First-principles data

Formula, Symmetry, Method, Energy of mixing from Pb2Ta2O7 and Cd2Ta2O7 in the Fd-3m structure [meV/atom]
rhombohedral Cd3PbTa4O14, "R-3m, #166", HSE06, -20.78